Computed values

## WVSe<sub>4</sub> [P-6m2]
PBE+D3(BJ) results
volume: 20 Å³ per atom

## LuGaO<sub>3</sub> [P6<sub>3</sub>/mmc], -2.4% biaxial strain in the (11-20) plane, other dimensions held
PBE results
remark: doubtful
energy relative to the unstrained cell: 18.51 meV/atom